Computed values

| crystal | system | theory | remark | Hf 4f7/2 core-level binding energy (CLBE, from the surface's pre-adsorption vacuum level, aligned to one measured peak) [eV] |
|---|---|---|---|---|
| surface-hydroxylated m-HfO2(-111) (2.3 OH_t and 2.3 OH_br per nm²) | surface Hf atom (bonded to 6 O, and to Cl of the adsorbate; 1.6 Å below the adsorbate-free surface's top heavy atom; one of 2 alike) beside intact adsorbed HfCl4, coverage 0.76 per nm² | PBEsol ΔSCF on r2SCAN+rVV10 geometries | its lab check passed, but had no case like this; partly dissociated, with a bond stretched by over 18%; its calibration, in a metal, may not carry over; at best metastable, as a reacted form is lower; a bond of the surface opens; less sure for a transition metal in a compound | 21.13 |